Simulation summary

crystal  space group  case  method  remark  result
bare β-Si3N4(0001)  -  O atom (bonded to C and Al, and to Si of the surface) of intact adsorbed AlMe2(OiPr), coverage 0.67 per nm²  r2SCAN on r2SCAN+rVV10 geometries  the surface is metastable, as it has a lower form; at best metastable, as a reacted form is lower  Bader charge of O (ground state) -1.46 e; Bader charge of O (with the core hole, counting its charge) -0.86 e; adsorbate's gain of Bader electrons with the core hole (which overstates the charge transfer) 0.18
excess oxygen atom in a-ZrB$_{2}$  -  in one cell, at the highest saddle of the easiest endless path, with nearby atoms B 1.43, Zr 2.06, Zr 2.08 Å away  r²SCAN  a learned potential made the glass  Bader charge of O -1.54 e; rough partial volume of O 13.0 Å³; largest displacement of a host atom (one of Zr) 0.48 Å
amorphous InGaZnO4 with 6.9 OH per nm²  -  surface O atom (bonded to Ga and Zn, and to Hf of the adsorbate; 0.7 Å below the adsorbate-free surface's top heavy atom) beside the adsorbed product of the step O-Hf(NEtMe)3* + H2O → O-Hf(NEtMe)2(OH)* + HNEtMe (earlier: Hf(NEtMe)4 binds at O-H and loses NEtMe as HNEtMe), coverage 0.86 per nm²  r2SCAN on r2SCAN+rVV10 geometries  one small patch, and a learned potential made the glass; the surface is metastable, as it has a lower form; the product may have lower forms  Bader charge of O (ground state) -1.27 e; Bader charge of O (with the core hole, counting its charge) -0.77 e
uncovered (0001) face of ruthenium  -  O atom (in C5O5W; bonded to C; one of 3 alike) of the adsorbed product of the step W(CO)6 → W(CO)5* + CO*, coverage 0.99 per nm²  r2SCAN on r2SCAN+rVV10 geometries  the product may have lower forms  Bader charge of O (ground state) -1.11 e; range of the initial-state O 1s shifts over the like atoms (highest less lowest) 0.17 eV
α-Al$_{2}$O$_{3}$ (0001) (hydroxylated, bridging OH: 15.3 nm⁻²)  -  surface O atom (bonded to 2 Al; accepting an H bond from F, accepting an H bond from O; level with the adsorbate-free surface's top heavy atom) beside reacted atomic F (turned into HF (with H from the slab, with no bond to the surface)), coverage 0.73 per nm²  r2SCAN on r2SCAN+rVV10 geometries  other products may be lower  Bader charge of O (ground state) -0.98 e; local spin moment of O (ground state) 0.65 μB
hydroxylated (0001) surface of wurtzite ZnO with 5.6 bridging OH groups per nm²  -  O atom (in C2H7O3Sn; bonded to H and Sn) of the adsorbed product of the step O-Sn(OMe)3* + H2O → O-Sn(OH)(OMe)2* + MeOH (earlier: Sn(OMe)4 monomer binds at O-H and loses OMe as MeOH), coverage 0.92 per nm²  r2SCAN on r2SCAN+rVV10 geometries  the slab has an unscreened polarization field; the product may have lower forms  Bader charge of O (ground state) -1.25 e; Bader charge of O (with the core hole, counting its charge) -0.75 e; adsorbate's gain of Bader electrons with the core hole (which overstates the charge transfer) 0.26
monoclinic zirconium dioxide  -  nitrogen substituting for oxygen paired with titanium substituting for zirconium, charge +3, on the O site with 3 Zr at 2.05 to 2.16 Å  r²SCAN  -  Bader charge of O (one atom 1.5 Å from the defect's centre) -0.84 e; Bader charge of O (one atom 1.9 Å from the defect's centre) -0.89 e; Bader charge of O (one atom 2.2 Å from the defect's centre) -1.33 e; Bader charge of O (one atom 2.5 Å from the defect's centre) -1.32 e; Bader charge of O (one atom 2.9 Å from the defect's centre) -1.29 e; Bader charge of Zr (one atom 2.9 Å from the defect's centre) 2.65 e
wurtzite beryllium oxide  -  boron substituting for beryllium, charge -3, atom: O with 1 B at 1.38 Å and 2 Be at 1.53 to 1.57 Å, 1.4 Å from the defect  r²SCAN  -  Bader charge of O (ground state) -1.71 e; change in the Bader charge of O (from the perfect crystal) 0.01 e
magnesium oxide (MgO)  -  aluminum substituting for magnesium paired with boron substituting for magnesium, charge +2  r²SCAN  -  Bader charge of O (mean over 2 atoms 3.6 Å from the defect's centre) -1.68 e; Bader charge of Mg (mean over 2 atoms 3.6 Å from the defect's centre) 1.66 e; Bader charge of Mg (one atom 4.2 Å from the defect's centre) 1.66 e; Bader charge of O (one atom 4.4 Å from the defect's centre) -1.66 e
bare hexagonal La$_{2}$O$_{3}$(0001) surface  -  O atom (bonded to H and C, and to La of the surface; donating an H bond to O) of intact adsorbed acetylacetone (enol), coverage 0.83 per nm²  r2SCAN on r2SCAN+rVV10 geometries  at best metastable, as a reacted form is lower; a little less sure, as it converged slowly  Bader charge of O (with the core hole, counting its charge) -0.76 e; adsorbate's gain of Bader electrons with the core hole (which overstates the charge transfer) 0.24
alpha-quartz silica  No. 154  gallium substituting for silicon paired with copper in an interstitial position, charge 0, atom: O with 1 Si at 1.61 Å, 1 Ga at 1.87 Å and 1 Cu at 2.01 Å, 1.9 Å from the defect  r²SCAN  -  Bader charge of O (ground state) -1.48 e; change in the Bader charge of O (from the perfect crystal) 0.15 e
hydroxyl-covered monoclinic HfO$_{2}$(001) with a bridging OH density of 7.6 × 10¹⁴ cm⁻²  -  surface O atom (bonded to 2 Hf, and to Hf of the adsorbate; 0.1 Å below the adsorbate-free surface's top heavy atom) beside the adsorbed product of the step O-H* + (O)2HfCl2* → (O)3HfCl* + HCl (earlier: HfCl4 binds at O-H and loses Cl as HCl, then the grafted group loses Cl as HCl to another O-H), coverage 0.95 per nm²  r2SCAN on r2SCAN+rVV10 geometries  the product may have lower forms  Bader charge of O (ground state) -1.28 e; Bader charge of O (with the core hole, counting its charge) -0.78 e
HfSiO4  I41/amd  Al on Si's site next to interstitial H, charge 0  r²SCAN  -  Bader charge of O (one atom 0.9 Å from the defect's centre) -1.43 e; Bader charge of O (one atom 1.9 Å from the defect's centre) -1.43 e; Bader charge of O (one atom 2.1 Å from the defect's centre) -1.43 e; Bader charge of O (one atom 2.6 Å from the defect's centre, the lower in value of 2 sorts there) -1.50 e; Bader charge of O (one atom 2.6 Å from the defect's centre, the higher in value of 2 sorts there) -1.43 e; Bader charge of O (one atom 2.7 Å from the defect's centre) -1.48 e
NH-terminated TiN(111) (1 ML of NH on the sites of the next N layer)  -  O atom (bonded to C and Al; accepting an H bond from N) of intact adsorbed AlMe2(OiPr), coverage 1.08 per nm²  r2SCAN on r2SCAN+rVV10 geometries  an idealized termination  Bader charge of O (ground state) -1.37 e
In$_{2}$O$_{3}$(111) (bixbyite, clean surface)  -  surface O atom (bonded to 3 In, and to Ti of the adsorbate; 0.5 Å below the adsorbate-free surface's top heavy atom; O-In 2.13 to 2.22 Å, O-adsorbate Ti 2.46 Å) beside reacted TiCl4 (split into Cl3Ti (on In and O) and Cl (on In)), coverage 0.56 per nm²  r2SCAN on r2SCAN+rVV10 geometries  other products may be lower  Bader charge of O (ground state) -1.27 e; Bader charge of O (with the core hole, counting its charge) -0.82 e
Si(100)-(2×1):H,OH with one of each on every dimer and all OH along the same edge of the row  -  O atom (in a molecule with no bond to the surface; bonded to C; accepting 2 H bonds from O) of intact adsorbed acetone, coverage 0.85 per nm²  r2SCAN on r2SCAN+rVV10 geometries  the surface is metastable, as it has a lower form; at best metastable, as a reacted form is lower; less sure, as electrons probably drifted into a level that the hole pulls down; a charge-transfer final state, so the main line may lie higher  Bader charge of O (with the core hole, counting its charge) -0.73 e; adsorbate's gain of Bader electrons with the core hole (which overstates the charge transfer) 0.46
α-SnO  P4/nmm  F on O's site next to interstitial H, charge +2  r²SCAN  -  Bader charge of O (one atom 1.4 Å from the defect's centre) -1.31 e; Bader charge of Sn (one atom 2.1 Å from the defect's centre) 1.31 e; Bader charge of Sn (one atom 2.2 Å from the defect's centre) 1.32 e; Bader charge of O (one atom 2.5 Å from the defect's centre) -1.31 e; Bader charge of Sn (one atom 2.6 Å from the defect's centre) 1.33 e; Bader charge of O (one atom 3.2 Å from the defect's centre) -1.31 e
excess oxygen atom in a-Ru$_{50}$Ti$_{50}$  -  in one cell, at the most stable site, with nearby atoms Ti 1.92, Ti 1.98, Ti 2.06, Ti 2.09 Å away  r²SCAN  a learned potential made the glass  Bader charge of O -1.31 e; rough partial volume of O 5.5 Å³; largest displacement of a host atom (one of Ru) 1.32 Å
β-gallium(III) oxide  No. 12  beryllium substituting for gallium paired with chlorine substituting for oxygen, charge +2, on the O site with 3 Ga at 1.84 to 1.94 Å and the Ga site with 4 O at 1.84 to 1.87 Å, atom: O with 1 Cl at 1.69 Å and 2 Ga at 1.99 to 2.20 Å, 1.7 Å from the defect  r²SCAN  the ground state's spin is unsure  Bader charge of O (ground state) -0.86 e
a-SiO$_{2}$ between two W(110) contacts (1.8 extra O/nm²)  -  O atom (bonded to 1 Si at 1.60 Å and 1 La at 2.20 Å with an angle of 137°; bonded to the added La; 4.5 Å into the amorphous SiO2 from the electrode's outer plane) at La on Si's site (3.0 Å into the amorphous SiO2 from the electrode's outer plane) in a stack  r²SCAN  one small model of the interface; the stack has a lower, rebuilt form; includes a wider rearrangement of the stack; atoms move off their sites  Bader charge of O (ground state) -1.53 e; gain of electrons on the atom with a core hole (in the bands within about 1 eV of the Fermi level) 0.00
cubic yttria  -  nitrogen substituting for oxygen paired with an yttrium monovacancy, charge +2, on the Y site with 6 O at 2.25 to 2.33 Å  r²SCAN  -  Bader charge of O (one atom 3.4 Å from the defect's centre) -1.41 e; Bader charge of O (one atom 3.6 Å from the defect's centre) -1.48 e; Bader charge of Y (one atom 3.7 Å from the defect's centre) 2.19 e; Bader charge of O (one atom 3.8 Å from the defect's centre) -1.48 e; Bader charge of Y (one atom 3.8 Å from the defect's centre) 2.19 e; Bader charge of O (one atom 4.1 Å from the defect's centre) -1.46 e
uncovered (110) face of tungsten  -  O atom (in OH; bonded to H, and to 2 W of the surface; donating an H bond to O) of reacted BuPO3H2 (split into C4H10O2P (on W) and OH (on W)), coverage 0.67 per nm²  r2SCAN on r2SCAN+rVV10 geometries  other products may be lower  Bader charge of O (ground state) -1.28 e; Bader charge of O (with the core hole, counting its charge) -0.85 e; adsorbate's gain of Bader electrons with the core hole (which overstates the charge transfer) 0.50
ordered Hf$_{0.5}$Zr$_{0.5}$O$_{2}$  No. 7  lanthanum substituting for hafnium paired with lanthanum substituting for zirconium, polar orthorhombic phase, Hf and Zr in alternate (001) planes, charge 0, atom: O with 1 O at 1.50 Å, 2 Hf at 2.21 to 2.27 Å and 1 Zr at 2.40 Å, 4.5 Å from the defect  r²SCAN  -  Bader charge of O (ground state) -0.74 e; change in the Bader charge of O (from the perfect crystal) 0.58 e
clean anatase TiO$_{2}$(101) surface  -  surface O atom (bonded to 3 Ti, and to Mo of the adsorbate; 0.1 Å below the adsorbate-free surface's top heavy atom) beside intact adsorbed MoF6, coverage 0.86 per nm²  r2SCAN on r2SCAN+rVV10 geometries  at best metastable, as a reacted form is lower  Bader charge of O (ground state) -1.18 e; Bader charge of O (with the core hole, counting its charge) -0.78 e
hydroxylated rutile SnO2(110), with 4.7 terminal OH and 4.7 bridging OH per nm²  -  O atom (in C2F3O2; bonded to C; accepting an H bond from O) of the adsorbed product of the step OH* + CF3COOH → O2CCF3* + H2O, coverage 0.78 per nm²  r2SCAN on r2SCAN+rVV10 geometries  the product may have lower forms  Bader charge of O (ground state) -1.19 e; Bader charge of O (with the core hole, counting its charge) -0.68 e; adsorbate's gain of Bader electrons with the core hole (which overstates the charge transfer) 0.21
TaN(001)–amorphous HfO$_{2}$–TaN(001) junction with O added at an areal density of 4.8 nm⁻²  -  added O atom (bonded to 4 Ta at 1.99 to 2.07 Å; 3.2 Å into the electrode from the electrode's outer plane) at interstitial O (3.2 Å into the electrode from the electrode's outer plane) in a stack  r²SCAN  one small model of the interface; the stack has a lower, rebuilt form; includes a wider rearrangement of the stack  Bader charge of O (ground state) -1.27 e
bare Al(111)  -  O atom (in CH2O; bonded to C, and to 2 Al of the surface) of the adsorbed product of the step OMe* → H2C=O* + H* (earlier: OMe is adsorbed alone), coverage 0.91 per nm²  r2SCAN on r2SCAN+rVV10 geometries  the product may have lower forms  Bader charge of O (ground state) -1.48 e; Bader charge of O (with the core hole, counting its charge) -0.92 e; adsorbate's gain of Bader electrons with the core hole (which overstates the charge transfer) 0.39